With HSE06, we obtain for GaAgMg2Se4 in I-42m a density of 4.385 g/cm³, a mean distance to the nearest neighbour of 2.488 Å, a lattice constant a of 6.009 Å, a lattice constant c of 11.37 Å and a mean distance from Se to its 4 nearest neighbours of 2.559 Å. With r2SCAN, we obtain for the (100) surface of BaGaSbF in P4/nmm (4.8 Å film) a surface energy of 0.50 J/m2.